First-principles data

At the DFT (PBEsol) level, SmKSe2 (space group R-3m) (+1% uniaxial strain along [11-20]) shows a density of states within about 0.2 eV of the Fermi energy of 2.274 states/eV per atom, a mean Fermi velocity ⟨vF⟩ of 0.511 10⁵ m/s, a spin polarization ratio near the Fermi energy of 99.98 %, a maximum site-projected spin moment of 5.207 μB, an E_strain of 0.294 meV atom⁻¹ and an axial stress under uniaxial loading (tensile positive) of 0.403 GPa.
According to hybrid DFT (HSE06), ZnMgLi2Na2Te4 (space group Cm) (+1.2% uniaxial strain along [010]) has an atomic volume of 27.5 Å3/atom.
According to PET-OMat-S (machine-learned potential), Pd5Si (space group P-62m) has an enthalpy of formation of -0.28 eV atom⁻¹.
According to hybrid DFT (HSE06), BiCsCl6 (space group R-3m) has a calculated smallest direct gap of 1.995 eV.
According to DFT (r2SCAN), a nanosheet of SnS2 (-2.4% biaxial strain in its plane) has a hole effective mass (harmonic mean over directions) of 0.444 m_0, an E_strain of 15.09 meV atom⁻¹ and an average in-plane stress (tensile positive) of -2.677 N/m.
According to LAK, Al2IrCoBe8 (space group P-4m2) (-1% uniaxial strain along [100]) has a hole effective mass (harmonic mean over directions) of 0.297 m_0.
At the PET-OMat-S (machine-learned potential) level, FeCoY2CSi2 (space group Cm) shows a modulus of rigidity (Hill average) of 78.91 GPa, an isotropic Young's modulus in the Voigt–Reuss–Hill (VRH) scheme of 196.0 GPa, a ν (Hill average) of 0.242, a longitudinal acoustic velocity (polycrystalline average) of 6.443 km s⁻¹, an isotropic aggregate VS of 3.759 km s⁻¹ and a Debye temperature (elastic) of 499.8 K.
At the HSE06+D3(BJ) level, As2S2Se (space group R-3m) shows an enthalpy of formation of -0.09 eV atom⁻¹.
At the r2SCANh level, RhSnTe (space group P21/c) (-3% biaxial strain in the (010) plane) shows a calculated Eg of 0.54 eV.
According to rSCAN, Pd5Ag2Te (space group I4mm) (-1.2% uniaxial strain along [001]) has a density of states within about 0.2 eV of the Fermi energy of 0.406 states/eV per atom.
At the DFT (r2SCAN) level, gamma-brass In4Cu9 (at 7.5 GPa) shows an atomic volume of 13.7 Å3/atom.
At the hybrid DFT (HSE06) level, AgCS3 (space group R-3c) shows a density of states within about 0.2 eV of the Fermi energy of 0.303 states/eV per atom.
According to TM, TaAu5 (space group P4/mmm) has an atomic volume of 17.1 Å3/atom.
According to DFT (r2SCAN), Al5P2AsSb2 (space group Cc) has an enthalpy of formation of -0.48 eV atom⁻¹.
At the PET-OMat-S (machine-learned potential) level, Al5IrFe4 (space group P4/mmm) shows an atomic volume of 12.3 Å3/atom.
At the DFT (PBEsol) level, CuCoNiW (space group F-43m) (remark: doubtful: the cell is unstable against strain in DFT) shows an elastic modulus C11 of 223.6 GPa, an elastic modulus C12 of 268.4 GPa and an elastic modulus C44 of 135.0 GPa.